compound	case	theory	remark	energy of the final state relative to the neutral passivated site alone and a hole at the valence edge of Si [eV]
N dangling bond (backed by two Si) near the interface of Si3N4 on Si(001)	0.1 Å into the Si from interface 2, total charge +1, reaction: N-H → bare N + H in a nearby bond	DFT-HSE06	one path at one site in one model; the products have a lower arrangement; not checked against measurements	2.51